Computed values

At the r²SCAN level, hexagonal SmMgTl (space group P-62m, #189) shows an occupation n_5d per Sm atom of 2.2, a mean energy of the filled samarium 5d states measured from the Fermi level of -1.89 eV, an occupation n_6s per Tl atom of 1.4, a mean energy of the filled thallium 6s states measured from the Fermi level of -7.33 eV, an occupation n_6p per Tl atom of 3.1 and a mean energy of the filled thallium 6p states measured from the Fermi level of -1.95 eV.

According to r²SCAN, ErNiIn (space group P-62m) has an occupation n_5p per In atom of 2.4 and a mean energy of the filled indium 5p states measured from the Fermi level of -2.58 eV.

At the r²SCAN level, orthorhombic YMnInS<sub>3</sub> (space group Cmcm, #63) shows an occupation n_3p per S atom of 4.8 and a S 3p-band center vs. VBM (occupied states) of -2.69 eV.

According to r²SCAN, monoclinic Au<sub>4</sub>GaSn (space group C2/m, #12) has an occupation n_5d per Au atom of 9.7, a mean energy of the filled gold 5d states measured from the Fermi level of -4.70 eV, an occupation n_4s per Ga atom of 1.4, a mean energy of the filled gallium 4s states measured from the Fermi level of -6.97 eV, an occupation n_4p per Ga atom of 2.4 and a mean energy of the filled gallium 4p states measured from the Fermi level of -4.10 eV.

According to r2SCAN+U, triclinic K<sub>2</sub>MgPu<sub>3</sub>O<sub>12</sub> (space group P-1, #2) has an occupation n_3p per K atom of 6.0, a K 3p-band center vs. VBM (occupied states) of -12.61 eV, an occupation n_6d per Pu atom of 1.6, a Pu 6d-band center vs. VBM (occupied states) of -3.65 eV, an occupation n_5f per Pu atom of 4.7 and a Pu 5f-band center vs. VBM (occupied states) of -2.16 eV.

At the r²SCAN level, tetragonal Hf<sub>4</sub>VZn<sub>3</sub> (space group P4/mmm, #123) shows an occupation n_5d per Hf atom of 3.4, a mean energy of the filled hafnium 5d states measured from the Fermi level of -1.95 eV, an occupation n_3d per V atom of 3.8, a mean energy of the filled vanadium 3d states measured from the Fermi level of -1.84 eV, an occupation n_3d per Zn atom of 9.9 and a mean energy of the filled zinc 3d states measured from the Fermi level of -7.38 eV.

At the r2SCAN+rVV10 level, BaSrZnGa (space group R3m) shows an occupation n_5p per Ba atom of 6.0, a mean energy of the filled barium 5p states measured from the Fermi level of -14.33 eV, an occupation n_3d per Zn atom of 10, a mean energy of the filled zinc 3d states measured from the Fermi level of -7.38 eV, an occupation n_4s per Ga atom of 1.7 and a mean energy of the filled gallium 4s states measured from the Fermi level of -6.01 eV.

According to r²SCAN, monoclinic Sc<sub>6</sub>PtP<sub>2</sub>S<sub>3</sub> (space group C2/m, #12) has an occupation n_3p per S atom of 4.8 and a mean energy of the filled sulfur 3p states measured from the Fermi level of -5.07 eV.

According to r2SCAN+rVV10, triclinic C<sub>26</sub>H<sub>20</sub>N<sub>4</sub>O<sub>18</sub>Tb<sub>2</sub> (space group P-1, #2) has an occupation n_2p per N atom of 2.6, a N 2p-band center vs. VBM (occupied states) of -6.89 eV, an occupation n_1s per H atom of 0.6, a H 1s-band center vs. VBM (occupied states) of -5.97 eV, an occupation n_5d per Tb atom of 1.2 and a Tb 5d-band center vs. VBM (occupied states) of -3.89 eV.

According to r²SCAN, KLiCN2 (space group P2/c) has an occupation n_3p per K atom of 6.0, a K 3p-band center vs. VBM (occupied states) of -13.44 eV, an occupation n_2p per C atom of 2.0, a C 2p-band center vs. VBM (occupied states) of -4.83 eV, an occupation n_2p per N atom of 4.1 and a N 2p-band center vs. VBM (occupied states) of -2.95 eV.

At the r²SCAN level, orthorhombic PdAsS (space group Pca2<sub>1</sub>, #29) shows an occupation n_4d per Pd atom of 9.0, a mean energy of the filled palladium 4d states measured from the Fermi level of -3.89 eV, an occupation n_4s per As atom of 1.7, a mean energy of the filled arsenic 4s states measured from the Fermi level of -11.26 eV, an occupation n_4p per As atom of 3.1 and a mean energy of the filled arsenic 4p states measured from the Fermi level of -4.33 eV.

According to r²SCAN, monoclinic MnGe<sub>13</sub>Si<sub>17</sub>P (space group Pm, #6) has an occupation n_3d per Mn atom of 5.5, a Mn 3d-band center vs. VBM (occupied states) of -2.82 eV, an occupation n_4s per Ge atom of 1.3, a Ge 4s-band center vs. VBM (occupied states) of -9.31 eV, an occupation n_4p per Ge atom of 2.7 and a Ge 4p-band center vs. VBM (occupied states) of -3.69 eV.